Computed values

- an O vacancy holding two H in amorphous In-Ga-Zn oxide (In:Ga:Zn = 2:3:1), mean over sites: HSE06 (relaxed in HSE06) (remark: a learned potential made the glass; not checked against measurements; the RPA puts such levels lower in energy) (2+/0) level's depth below the conduction band minimum -0.46 eV, +2/0 defect level depth below the conduction band edge (positive = below EC), after any hop to a lower-energy site in each charge state -0.43 eV